Computed values

NbWZr [#74], using the ZrVW cell parameters by DFT-r2SCAN → ⟨dNN⟩ 2.790 Å, average of the 6 shortest interatomic distances from the Nb site 2.651 Å
Mg2Sn5S5Se2 [R3m], -2.4% biaxial strain in the (10-10) plane, other dimensions held by DFT-r2SCAN → ⟨dNN⟩ 2.773 Å, shortest center-to-vertex distance in the Sn coordination polyhedron 2.825 Å, first-shell Sn bond distance (max.) 2.931 Å
SrAt2 (strontium astatide) [#164], using the CaAt2 cell parameters by HSE06+D3 → ⟨dNN⟩ 3.322 Å, average of the 6 shortest interatomic distances from the Sr site 3.322 Å
ordered Hf0.5Zr0.5Ga [#119] by DFT-r2SCAN → ⟨dNN⟩ 2.649 Å
Co2PdSi2 [#127], (100) biaxial strain, ε∥ = +2.4%, ε⊥ = 0 by DFT-r2SCAN → ⟨dNN⟩ 2.394 Å, shortest center-to-vertex distance in the Si coordination polyhedron 2.361 Å, first-shell Si bond distance (max.) 2.859 Å
HfGe2 [Cmcm], +2% uniaxial strain along [001], other dimensions held by DFT-r2SCAN → ⟨dNN⟩ 2.692 Å, shortest center-to-vertex distance in the Hf coordination polyhedron 2.778 Å, first-shell Hf bond distance (max.) 3.125 Å
FePdZr2 [#123], magnetic ordering: 120° spiral by DFT-PBEsol → ⟨dNN⟩ 2.760 Å
C2TcU [#62], shear strain of +4.5% between the [001] and [100] directions by DFT-r2SCAN → ⟨dNN⟩ 2.165 Å, shortest center-to-vertex distance in the U coordination polyhedron 2.343 Å, first-shell U bond distance (max.) 2.521 Å
ordered Cd0.5Hg0.5SiP2 [#82], using the MgHgSi2P4 cell parameters by DFT-PBEsol → ⟨dNN⟩ 2.321 Å, average of the 4 shortest interatomic distances from the Cd site 2.530 Å
GaNi4SbZr2 [#164], ε = +2% along [1-100], all other strain components zero by DFT-r2SCAN → ⟨dNN⟩ 2.541 Å, shortest center-to-vertex distance in the Sb coordination polyhedron 2.537 Å, first-shell Sb bond distance (max.) 2.550 Å
AgAl4Cu2 [#65], using the RhCu2Al4 cell parameters by DFT-r2SCAN → ⟨dNN⟩ 2.488 Å, average of the 12 shortest interatomic distances from the Ag site 2.673 Å
AlCo2Fe [#225], (110) biaxial strain, ε∥ = +2.4%, ε⊥ = 0 by DFT-PBEsol → ⟨dNN⟩ 2.454 Å, shortest center-to-vertex distance in the Al coordination polyhedron 2.457 Å, first-shell Al bond distance (max.) 2.492 Å